Computed values

* free pair of neutral sodium and zinc atoms, collision: head-on, energy: CM frame, electronic state: lowest found: scalar-relativistic CCSD(T) (remark: not checked against measurements) closest-approach distance at 1000 eV 0.4327 angstrom, closest-approach distance at 3000 eV 0.2852 angstrom
* F_O in amorphous In-Ga-Zn-O (In:Ga:Zn = 1:3:2), O site originally coordinated by three Ga atoms at 1.87, 1.87 and 1.88 Å: DD-PBE0 (remark: a learned potential made the glass; not checked against measurements; one site in one model) (-1/+1) transition level below the conduction band -0.11 eV
* bare Si(100), with buckled dimers (p(2×2)), surface Si atom (bonded to 3 Si, and to C of the adsorbate; 0.3 Å below the adsorbate-free surface's top heavy atom; one of 2 alike) beside intact adsorbed C2H4, coverage 0.85 per nm²: HSE06 ΔSCF on r2SCAN+rVV10 geometries Si 2p3/2 core-electron binding energy (CEBE) from the adsorbate-free substrate's vacuum level on a scale anchored to one measured line 104.06 eV, binding energy offset of the silicon 2p3/2 photoemission peak from the substrate's own peak -0.23 eV
* [Ru(NH3)2(H2O)4]³⁺(aq) ⇌ [Ru(NH3)2(OH)(H2O)3]²⁺(aq) + H⁺(aq): r2SCAN-D4/SMD//B3LYP-D4 with no outer waters and a literature proton hydration energy (remark: the same calculation in ωB97M-V/SMD missed its lab check; the method's mean absolute error on like measurements is 4.0 log units) acid dissociation exponent at 25 °C -5.7
* outward diffusion of O at the ferromagnetic Co(0001) surface, 2.1 O atoms/nm², from the lowest-energy site at a depth of 2.15–4.3 Å to the lowest-energy site within 2.15 Å below the surface: RPBE on rescaled rev-vdW-DF2 geometries overall barrier height excluding zero-point energy 1.56 eV
* a Si dangling bond (backed by three C) near the interface of SiO2 on the polar faces of 4H-SiC, 0.8 Å into the 4H-SiC from interface 1, the Si face, (0001), of 4H-SiC against SiO2, total charge 0, reaction: Si-H → bare Si + H in a nearby bond: HISS + transition-state theory with a kT/h prefactor (remark: one path at one site in one model; the bonds that change differ from those named; an end point may not be fully relaxed; the path dips below its end; a lower spin state wasn't relaxed; the same calculation in HSE06 missed its lab check) log10 k_−1 (k_−1 in s⁻¹, reverse step, ZPE-corrected) at 125 °C -11.1, log10 k_−1 (k_−1 in s⁻¹, reverse step, ZPE-corrected) at 400 °C -1.1
* 4H-silicon carbide, Zn_C, hexagonal C position in the 4H lattice, charge q = +1, 3 unpaired e⁻, free-carrier scattering omitted, defects at 1E20/cm3: HSE06 (partly with r2SCAN force constants) + T-matrix and Boltzmann transport (remark: the same calculation in r2SCAN missed its lab check on dopants that give free carriers; the defect's scattering is probably a little low; leaves out scattering by the defect's spin or reorientation; from a small supercell, whose images affect the defect strongly) average phonon-defect scattering rate at 2 THz 0.86 ns⁻¹, average phonon-defect scattering rate at 3 THz 13 ns⁻¹, average phonon-defect scattering rate at 4 THz 630 ns⁻¹, average phonon-defect scattering rate at 6 THz 54 ns⁻¹, average phonon-defect scattering rate at 8 THz 110 ns⁻¹, average phonon-defect scattering rate at 12 THz 120 ns⁻¹
* gaseous HMe-amd, name: N,N'-dimethylacetamidine: binary-encounter-Bethe (BEB) theory on Hartree-Fock orbitals with an ωB97M-V threshold (remark: not checked against measurements) electron-impact ionisation rate coefficient for Maxwellian electrons at kT = 2 eV 4.4e-16 m³/s, electron-impact ionisation rate coefficient for Maxwellian electrons at kT = 3 eV 3e-15 m³/s, electron-impact ionisation rate coefficient for Maxwellian electrons at kT = 5 eV 1.8e-14 m³/s, electron-impact ionisation rate coefficient for Maxwellian electrons at kT = 10 eV 9.5e-14 m³/s